DFT results

adsorbed XeF2 on a bare α-Al2O3 (0001) surface, coverage 0.73 per nm², reacted: split into Xe (on Al) and 2 × F (on Al), 2 Xe-F bonds opened by ωB97M-V//r²SCAN+rVV10 (remark: not checked against measurements; other products may be lower) => reactive adsorption energy relative to the gas-phase molecule (negative = exothermic) -3.04 eV
acetone adsorbed on dried amorphous SiO2, with strained, exposed Si and 1.4 free OH per nm², coverage 0.69 per nm², reacted: its O on 1 Si, 1 of its C on 1 O, inserted into a surface bond, and in the surface 1 Si-O bond opened by RPBE-D3//r²SCAN+rVV10 (remark: the same calculation in r2SCAN+rVV10 missed its lab check; one small patch, and a learned potential made the glass; the surface is metastable, as it has a lower form; other products may be lower) => reactive adsorption energy relative to the gas-phase molecule (negative = exothermic) -1.77 eV
Si(OEt)4 adsorbed on bare anatase TiO2(101), coverage 0.52 per nm², reacted: split into SiC6H15O3 (on O and Ti) and C2H5O (on Ti), 1 Si-O bond opened by rev-vdW-DF2//r²SCAN+rVV10 (remark: not checked against measurements; other products may be lower) => reactive adsorption energy relative to the gas-phase molecule (negative = exothermic) -1.88 eV
acetic acid adsorbed on bare hexagonal La2O3(0001), coverage 0.83 per nm², reacted: split into C2H3O2 (on La) and H (on O), 1 O-H bond opened by HSE06-D3//r²SCAN+rVV10 (remark: other products may be lower) => reactive adsorption energy relative to the gas-phase molecule (negative = exothermic) -1.93 eV
WCl5 adsorbate on a hydroxylated monoclinic HfO2(-111) surface with terminal and bridging OH coverages of 2.3 and 2.3 per nm², respectively, coverage 0.76 per nm², reacted: split into WCl4 (on Hf and O) and Cl (on Hf), 1 W-Cl bond opened by RPBE-D3//r²SCAN+rVV10 (remark: not checked against measurements; other products may be lower) => reactive adsorption energy relative to the gas-phase molecule (negative = exothermic) -2.96 eV
H2S adsorbate on a bare silicon (100) substrate, p(2×2) buckled-dimer surface, coverage 0.85 per nm², reacted: split into SH (on Si) and H (on Si), 1 S-H bond opened by rev-vdW-DF2//r²SCAN+rVV10 (remark: the same calculation in r2SCAN+rVV10 missed its lab check; other products may be lower) => reactive adsorption energy relative to the gas-phase molecule (negative = exothermic) -2.15 eV
adsorbed HI on bare Cu(111), coverage 1.14 per nm², reacted: split into I (on Cu) and H (on Cu), 1 I-H bond opened by r²SCAN+rVV10 (remark: this method missed its lab check; other products may be lower) => reactive adsorption energy relative to the gas-phase molecule (negative = exothermic) -2.35 eV
N2O on unpassivated NiAl(110), coverage 1.08 per nm², reacted: split into N2 (on Ni) and O (on Al and Ni), 1 N-O bond opened by r²SCAN+rVV10 (remark: this method missed its lab check; other products may be lower) => reactive adsorption energy relative to the gas-phase molecule (negative = exothermic) -4.01 eV